Calculated properties

Calculations on CsTl₂ScCl₆ in R-3 with HSE06 yield a theoretical least direct gap of 4.96 eV, a theoretical band gap with spin-orbit coupling of 4.74 eV and a theoretical least direct gap with spin-orbit coupling of 4.74 eV.

With r2SCAN+rVV10 shifted to the HSE06 gap, we obtain for Tl₂TaCl₆ in C2/m a refractive index at 589 nm (at 11° from c) of 1.93, a refractive index at 589 nm (at 25° from a) of 2.12 and a refractive index at 589 nm (at 23° from b) of 2.18.

With r2SCAN, we obtain for Ni₈Al in I4/mmm a field gradient Vzz (Al) of 0.07 ×10²¹ V/m², a field gradient's asymmetry (Al) of 0.00, a quadrupole coupling size (Al) of 0.231 MHz and a highest NQR line (Al) of 0.069 MHz.

With r2SCAN, we obtain for ScHfCu₂ in Fm-3m a states at Fermi level with spin-orbit coupling of 0.84 per eV per atom and a cohesive energy with spin-orbit coupling of 4.62 eV/atom.

Calculations on C₆H₁₈MnN₄Se₃Sn in P-1 with r2SCAN+rVV10 yield an electrons per atom (filled shells, Sn 5s) of 1.3, a band centre from the valence band top (filled shells, Sn 5s) of -8.31 eV, an electrons per atom (filled shells, Sn 5p) of 1.6, a band centre from the valence band top (filled shells, Sn 5p) of -3.38 eV, an electrons per atom (filled shells, C 2p) of 2.8 and a band centre from the valence band top (filled shells, C 2p) of -6.63 eV.

Calculations on Ba₂Mg₁₆Ag in R3m with r2SCAN yield a shear modulus of 21.9 GPa, a Young's modulus of 53.9 GPa, a Poisson ratio of 0.23, a density of 2.58 g/cm³, a hydrostatic bulk modulus of 33.2 GPa and a universal anisotropy index of 0.09.

Calculations on Sc8C4N in R-3m with r2SCAN yield a mean Bader charge (Sc) of 1.49 e, a mean Bader charge (C) of -2.25 e and a mean Bader charge (N) of -2.00 e.

Calculations on ZrNbIr6 in P4/mmm with r2SCAN yield a shear modulus of 193 GPa, a Young's modulus of 481 GPa, a Poisson ratio of 0.24, a density of 18.3 g/cm³, a hydrostatic bulk modulus of 312 GPa and a universal anisotropy index of 0.34.

With r2SCAN, we obtain for Ni4Rh3Ir2 in C2/m a site moments (Ir) of 0.33 μB.

With r2SCAN, we obtain for SrTiO₃ (STO) in P4mm a r2SCAN gap without the coupling of 2.28 eV. As measured, SrTiO3 (cubic perovskite, Pm-3m) has a band gap of 3.2 eV.

With r2SCAN, we obtain for alpha-CeAl3 in P63/mmc a mean Bader charge (Ce) of 1.17 e and a mean Bader charge (Al) of -0.39 e.

Calculations on Fe₄Co₃ in C2/m with r2SCAN yield an elastic constant (C11) of 313 GPa, an elastic constant (C12) of 147 GPa, an elastic constant (C13) of 121 GPa, an elastic constant (C22) of 293 GPa, an elastic constant (C23) of 150 GPa and an elastic constant (C33) of 321 GPa.

Calculations on Fr₂Ga₂As₂O₇ in Imm2 with r2SCAN yield a nearest neighbours (As–O) of 1.77 Å, a nearest neighbours (Ga–O) of 1.80 Å and a nearest neighbours (Fr–O) of 3.01 Å.

With HSE06, we obtain for RaCaSi in P4/nmm a theoretical least direct gap of 0.49 eV, a theoretical band gap with spin-orbit coupling of 0.43 eV and a theoretical least direct gap with spin-orbit coupling of 0.43 eV.

Calculations on Nb₂WSeS₅ in Cm with r2SCAN+rVV10 yield a mean Bader charge (Nb) of 1.69 e, a mean Bader charge (W) of 1.42 e, a mean Bader charge (Se) of -0.62 e and a mean Bader charge (S) of -0.83 e.

With r2SCAN+rVV10, we obtain for Ta₇S₁₂ in C2/m a largest spin moment within a sphere of 0.44 μB.